Computed values

1. Al1 Hf1 Ir1 [Pnma, orthorhombic]: r2SCAN field gradient Vzz (Ir) -28.9 ×10²¹ V/m², field gradient's asymmetry (Ir) 0.99
2. Au3 Ba2 Sn6 [P-62m, hexagonal]: r2SCAN field gradient Vzz (Au) -4.66 ×10²¹ V/m², field gradient's asymmetry (Au) 0.11
3. Ca1 Ir2 O6 [Pnma, orthorhombic]: r2SCAN field gradient Vzz (Ir) -13.1 ×10²¹ V/m², field gradient's asymmetry (Ir) 0.38
4. Ni3 Pt1 Y4 [Pm, monoclinic]: r2SCAN field gradient Vzz (Pt) 16.4 ×10²¹ V/m², field gradient's asymmetry (Pt) 0.55
5. Au2 Ba3 Pd3 [Cmcm, orthorhombic]: r2SCAN field gradient Vzz (Au) 31.5 ×10²¹ V/m², field gradient's asymmetry (Au) 0.12, quadrupole coupling size (Au) 416 MHz, highest NQR line (Au) 209 MHz
6. Al1 B1 Pt6 Sr2 [R-3m, rhombohedral]: r2SCAN field gradient Vzz (Pt) -22.1 ×10²¹ V/m², field gradient's asymmetry (Pt) 0.01
7. Ag7Au2In2Sn [Imm2]: r2SCAN field gradient Vzz (Au) -12.1 ×10²¹ V/m², field gradient's asymmetry (Au) 0.69, quadrupole coupling size (Au) 160 MHz, highest NQR line (Au) 85.9 MHz
8. In1 Ir2 La3 Mg3 [P-62m, hexagonal]: r2SCAN field gradient Vzz (Ir) 19.2 ×10²¹ V/m², field gradient's asymmetry (Ir) 0.00, quadrupole coupling size (Ir) 378 MHz, highest NQR line (Ir) 189 MHz
9. In2 Pt9 Ta1 [P4/mmm, tetragonal]: r2SCAN field gradient Vzz (Ta) -1.62 ×10²¹ V/m², quadrupole coupling size (Ta) 124 MHz, highest NQR line (Ta) 26.6 MHz
10. Au1 Rh1 V3 [I4mm, tetragonal]: r2SCAN field gradient Vzz (Au) -15.7 ×10²¹ V/m², field gradient's asymmetry (Au) 0.01, quadrupole coupling size (Au) 208 MHz, highest NQR line (Au) 104 MHz
11. Au3 Ir2 Zr3 [P-62m, hexagonal]: r2SCAN field gradient Vzz (Ir) 25.4 ×10²¹ V/m², field gradient's asymmetry (Ir) 0.00
12. Sc5Mg2RhPt2 [P4/mbm]: r2SCAN field gradient Vzz (Pt) -21.8 ×10²¹ V/m², field gradient's asymmetry (Pt) 0.97
13. As1 P2 Y4 [Cmcm, orthorhombic]: r2SCAN field gradient Vzz (As) 8.82 ×10²¹ V/m², field gradient's asymmetry (As) 0.60, quadrupole coupling size (As) 66.3 MHz, highest NQR line (As) 35.1 MHz, field gradient Vzz (P) 0.49 ×10²¹ V/m², field gradient's asymmetry (P) 0.60
14. MoSi2-type Au2Al [I4/mmm, tetragonal]: r2SCAN field gradient Vzz (Au) -17.4 ×10²¹ V/m², field gradient's asymmetry (Au) 0.00, quadrupole coupling size (Au) 230 MHz, highest NQR line (Au) 115 MHz
15. Au1 Ge1 Pd6 [P4/mmm, tetragonal]: r2SCAN field gradient Vzz (Au) 4.60 ×10²¹ V/m², field gradient's asymmetry (Au) 0.00, quadrupole coupling size (Au) 60.9 MHz, highest NQR line (Au) 30.4 MHz
16. Ge2 Ir1 Mn1 Sr1 [I-4m2, tetragonal]: r2SCAN field gradient Vzz (Ir) 3.33 ×10²¹ V/m², field gradient's asymmetry (Ir) 0.72, quadrupole coupling size (Ir) 65.7 MHz, highest NQR line (Ir) 35.6 MHz
17. Ir1 Ni1 Ru4 [Amm2, orthorhombic]: r2SCAN field gradient Vzz (Ir) 1.43 ×10²¹ V/m², field gradient's asymmetry (Ir) 0.09
18. As2 Ni1 O1 [C2/m, monoclinic]: r2SCAN field gradient Vzz (Ni) 2.57 ×10²¹ V/m², field gradient's asymmetry (Ni) 0.44, quadrupole coupling size (Ni) 10.1 MHz, highest NQR line (Ni) 5.19 MHz, field gradient Vzz (O) -7.33 ×10²¹ V/m², field gradient's asymmetry (O) 0.73
19. B4 Ba1 Pt4 [I4/m, tetragonal]: r2SCAN field gradient Vzz (Pt) -11.9 ×10²¹ V/m², field gradient's asymmetry (Pt) 0.12
20. F6 Hg3 S2 Te1 [P-3m1, trigonal]: r²SCAN+rVV10 field gradient Vzz (Hg) -63.4 ×10²¹ V/m², field gradient's asymmetry (Hg) 0.27, quadrupole coupling size (Hg) 593 MHz, highest NQR line (Hg) 300 MHz
21. Hf2 In1 Ir1 [P4/mmm, tetragonal]: r2SCAN field gradient Vzz (Hf) 4.01 ×10²¹ V/m², quadrupole coupling size (Hf) 327 MHz, highest NQR line (Hf) 70.1 MHz, field gradient Vzz (Ir) -22.3 ×10²¹ V/m², field gradient's asymmetry (Ir) 0.00
22. Au1 Mg1 Pt1 [Cmcm, orthorhombic]: r2SCAN field gradient Vzz (Au) 12.2 ×10²¹ V/m², field gradient's asymmetry (Au) 0.92, quadrupole coupling size (Au) 161 MHz, highest NQR line (Au) 91.4 MHz
23. Au1 Ba5 Pd1 [C2/c, monoclinic]: r2SCAN field gradient Vzz (Au) -30.0 ×10²¹ V/m², field gradient's asymmetry (Au) 0.23
24. Al2 Mg1 Sr2 [Immm, orthorhombic]: r2SCAN field gradient Vzz (Sr) -3.09 ×10²¹ V/m², field gradient's asymmetry (Sr) 0.95, quadrupole coupling size (Sr) 22.8 MHz, highest NQR line (Sr) 3.50 MHz, field gradient Vzz (Mg) 1.88 ×10²¹ V/m², field gradient's asymmetry (Mg) 0.09